Simulation summary

formula & space group & functional & remark & mixing energy relative to SrCuBi and SrCuSb in the P63/mmc structure [meV per atom] \\
\hline
Sr2Cu2BiSb & C2/m & GAM & doubtful: it includes the strain energy of another functional's geometry & 2.805 \\